Simulation summary

| Compound | Space group | Case | Functional | Remark | Result | experiment |
|---|---|---|---|---|---|---|
| CsKBe₂Br₆ | Cm, No. 8 | (100) plane strained biaxially by -1.5% | HSE06 | - | theoretical direct gap Eg,dir 5.765 eV | - |
| bismuth sulfide | R-3c, No. 167 | - | SCAN+rVV10 | - | theoretical direct gap Eg,dir 1.345 eV | Bi2S3 (Pnma): smallest direct gap 1.7 eV (electrodeposited film) |
| La2CuSi | Pmmm | - | optB88-vdW | doubtful | mean magnitude of the group velocity on the Fermi surface 3.242 10⁵ m/s | - |
| half-Heusler TiRhSb | - | - | PET-OMat-S (machine-learned potential) | without LO-TO splitting | top zone-centre optical mode 220 cm⁻¹ | - |
| Cu3TaSe4 | P-43m | - | TM | - | theoretical direct gap Eg,dir 0.899 eV | - |
| La₃FeO | Pm-3m, No. 221 | - | r2SCAN | - | cell volume per atom 25.3 Å3/atom | - |
| PdPtAgS₃ | C2/m, No. 12 | - | r2SCAN+SOC | - | cell volume per atom 18.6 Å3/atom | - |
| HfTaPt₄ | Pmmm, No. 47 | - | PBEsol | - | cell volume per atom 16.4 Å3/atom | - |
| TaMnIrAl | F-43m, No. 216 | +1.5% uniaxial strain parallel to [111] | LAK | - | cell volume per atom 14.5 Å3/atom | - |
| Ti₄Ga₂CN | P-3m1, No. 164 | - | PBEsol+DMFT | - | maximum long-time d-shell magnetic moment in the paramagnetic phase 0.112 μB; largest instantaneous d-shell moment m_inst 1.558 μB; quasiparticle mass enhancement 1.174 | - |
| CuHg₂InSe₄ | Cm, No. 8 | - | MACE-MPA-0 (machine-learned potential) | - | B0 40 GPa | - |
| Mo₃Ru | Immm, No. 71 | - | LDA | - | density of states N(E) averaged over approximately EF ± 0.2 eV 0.925 states/eV per atom; mean magnitude of the group velocity on the Fermi surface 4.271 10⁵ m/s | - |
| Fr2MnI2Cl4 | I4/mmm | +1% biaxial strain in the (001) plane | HSE06 | - | magnetic moment per atom 0.33 Bohr magnetons per atom | - |
| CdLa3O | Pm-3m | - | HSE12s | - | cell volume per atom 26.5 Å3/atom | - |
| Be₂Ti | P6/mmm, No. 191 | - | HISS | - | cell volume per atom 11.2 Å3/atom | - |
| Al3Sb2As | Cm | - | GW (G0W0@r2SCAN) | - | theoretical bandgap 1.50 eV | - |
| B1 magnesium selenide | - | -3% biaxial strain in (001), no Poisson relaxation | PBEsol | - | theoretical bandgap 1.73 eV | unstrained MgSe (zinc blende, F-43m): band gap 4.05 eV (300 K) |
| VGa | Cmcm, No. 63 | - | HSE12 | - | theoretical bandgap 0.00 eV | VGa (phase not stated): band gap 0 eV (a metal, no gap) |
| Sc2Sn | P63/mmc | on the lattice of Ti2Sn | HSE06 | - | theoretical bandgap 0.00 eV | - |
| RhCu₂ | P-3m1, No. 164 | - | optB88-vdW | - | cell volume per atom 12.8 Å3/atom | - |
| Zn3Ir | I4/mmm | - | HSEsol | - | cell volume per atom 13.4 Å3/atom | - |
| LaYTl₂S₄ | P2/m, No. 10 | (001) plane strained biaxially by +0.8% | DSH | - | theoretical direct gap Eg,dir 2.918 eV | - |
| Mg₃ZnSeTe₃ | Cm, No. 8 | - | MACE-MPA-0 (machine-learned potential) | - | B0 40 GPa | - |
| Ta₂NbW₃C₃ | P3m1, No. 156 | - | LDA | - | cell volume per atom 12.7 Å3/atom | - |